an InGa2N2As(11-20) slab [P3m1] (slab thickness = 5.3 Å) was studied in optB88-vdW, where its E_vac − E_VBM equals 5.0 eV.

Within OFR2, a Zr6Ga2Al(10-10) slab [P-62m] (slab thickness = 19.5 Å) (remark: doubtful: it includes the strain energy of another functional's geometry) is found to have a surface formation energy of 1.9 J m-2.

Within DFT-r2SCAN, Be6Cd2Zn4Te11Br [Cm] (intermediate pair) (remark: doubtful) is found to have a calculated largest E_g near the Fermi energy of 1.131 eV.

Within rVV10, S incorporated on the I sublattice (1-fold site) in TeI4 [P-1] (1 out of 24) is found to have a ΔE_sub of 1.5 eV.

Within DFT-r2SCAN, Zn substituting for Al in InAlSbAs [P3m1] (1 in 9) is found to have a cell parameter a of 4.319 Å, a c lattice constant of 7.136 Å, a mean distance between the dopant and its 4 nearest neighbours of 2.584 Å and a ΔV/V (per-atom volumes) of -0.346 %.

Within DFT-r2SCAN, Hg2SnGeP4 [I-4] (remark: doubtful: the gap is so narrow that the bands may be inverted) is found to have an electron effective mass m* of 0.02 m0.

Within DFT-r2SCAN, a LaRu2GeN(100) slab [Cmcm] (slab thickness = 5.9 Å) is found to have an average nearest-neighbor distance of 2.145 Å, a slab thickness between the outermost nuclei of 4.155 Å and a min. internuclear distance of 1.800 Å.

a Sc2ZnGa(110) slab [Fm-3m] (slab thickness = 11.7 Å) was studied in DFT-HSE06, where its calculated band gap E_g equals 0.0 eV.

The neutral P vacancy (site 3 of 5) in ordered In0.875Ga0.125P0.625As0.375 [P3m1] (periodic cell with 48 atoms) was studied in DFT-r2SCAN, where its mean radial displacement of the defect's first coordination shell (positive outward) equals -0.313 Å and its maximum host-atom displacement equals 0.646 Å.

A neutral Sn antisite on the Mg site (5-fold site) in SrMg2Sn2 [P4/nmm] (30-atom simulation cell, with respect to the elemental phases) was studied in DFT-HSE06 (remark: doubtful: it includes the strain energy of another functional's geometry), where its energy of formation equals 0.9 eV.

MgPt5P [P4/mmm] was studied in SOGGA, where its electronic density of states near the Fermi level (within about 0.4 eV) equals 0.411 states/eV per atom.

SrMg11Pt [P-1] was studied in DFT-PBEsol, where its electronic density of states near the Fermi level (within about 0.4 eV) equals 0.495 states/eV per atom.

Within DFT-PBEsol, Ir6Pt4NiPd [P-1] is found to have a longitudinal wave velocity of the polycrystalline aggregate of 5.040 km s⁻¹, a polycrystalline transverse sound velocity of 2.702 km s⁻¹ and a Debye temperature from elastic constants of 371.5 K.

Within TM, Cu incorporated on the Rh sublattice in MoIr2Rh [Cmcm] (1 out of 8) (remark: doubtful: it includes the strain energy of another functional's geometry) is found to have a ΔE_sub of 1.1 eV.

Br incorporated on the Si sublattice in C40 CrSi2 [P6222] (1 out of 18) was studied in DD-r2SCANH (remark: doubtful: the moment doesn't fit the electron count, so bands are partly filled on this k-mesh), where its calculated energy of the lowest unoccupied state relative to the highest occupied state equals 0.000 eV, its total spin moment per cell equals 1.5 Bohr magnetons and its maximum spin magnetic moment on a single atom equals 0.919 Bohr magnetons.

Within DFT-r2SCAN, ZrTi2MoN2 [P2/m] is found to have a cell parameter a of 4.873 Å, a length of lattice vector b of 3.036 Å and a c lattice constant of 10.54 Å.

Within DFT-HSE06, Mn incorporated on the Zr sublattice in Zr3Ti3Sn2Si [P-62m] (1 out of 9) (remark: doubtful) is found to have a ΔE_sub of 1.7 eV.

Within DFT-r2SCAN, the (10-10) surface of Ca3PdAl3Ge2 [P-62m] (18.0 Å film) is found to have an electronic density of states near the Fermi level (within about 0.2 eV) of 0.481 states/eV per atom.

Cs2CuAuCl6 [I4/mmm] was studied in MS0 (remark: doubtful: the result may owe much to the strain of another method's geometry), where its calculated direct gap E_g,dir equals 0.918 eV.

Within DFT-r2SCAN, a SnS(110) slab [P4/nmm] (slab thickness = 8.8 Å) is found to have a surface formation energy of 0.2 J m-2.

Within DFT-HSE06, an AlSn4(001) slab [Ccce] (slab thickness = 6.6 Å) is found to have a work function Φ of 4.1 eV.

Within LAK, a neutral Fr interstitial in FrSnBr3 [Pm-3m] (35-atom cell, from the pure elements) (remark: doubtful: it includes the strain energy of another functional's geometry) is found to have an energy of formation of 0.1 eV.

A neutral In antisite on the Y site (site 2 of 2) in Y2Sc4InN7 [Imm2] (periodic cell with 28 atoms) was studied in DFT-r2SCAN, where its mean radial displacement of the defect's first coordination shell (positive outward) equals 0.000 Å and its maximum host-atom displacement equals 0.026 Å.

Zr10Ti2PdIn3 [Pmm2] (close pair) was studied in DFT-PBEsol, where its electronic density of states near the Fermi level (within about 0.4 eV) equals 1.088 states/eV per atom and its energy of the pair relative to the two isolated defects equals -0.068 eV.